1. GeGa2O4 (space group #40), Al at the Ga position, substituted fraction x = 1/12: DFT-HSE06 calculated largest gap near EF 4.692 eV, calculated occupied-unoccupied gap 4.692 eV
2. Li2PdBr6 (space group #162), neutral H interstitial, periodic cell with 27 atoms: DFT (LDA) (remark: doubtful) calculated largest gap near EF 0.499 eV
3. GaN (gallium nitride) (space group #136), neutral Cu interstitial, periodic cell with 32 atoms: r2SCAN+rVV10 calculated largest gap near EF 1.703 eV, calculated occupied-unoccupied gap 0.000 eV; vs experimental value: undoped GaN (P63mc): band gap 3.3 eV (0 K, direct)
4. chalcopyrite copper aluminum diselenide, C at the Se position, 5% C substitution: DFT-HSE06 calculated largest gap near EF 1.896 eV, calculated occupied-unoccupied gap 0.396 eV; vs experimental value: undoped CuAlSe2 (I-42d): band gap 2.7 eV
5. SrCa3Sn4O12 (space group #6): DD-r2SCANH calculated largest gap near EF 5.173 eV, calculated occupied-unoccupied gap 5.173 eV
6. half-Heusler TiPtGe (space group F-43m): RS-DDH calculated largest gap near EF 1.290 eV, calculated occupied-unoccupied gap 1.290 eV
7. Ba2IrZnO6 (space group #225): revM06 (remark: not the ground state) calculated largest gap near EF 3.401 eV, calculated occupied-unoccupied gap 3.401 eV, largest atomic spin magnetic moment 1.735 Bohr magnetons
8. MgCd2Se3 (space group #8): DFT-HSE06 calculated largest gap near EF 2.023 eV, calculated occupied-unoccupied gap 2.023 eV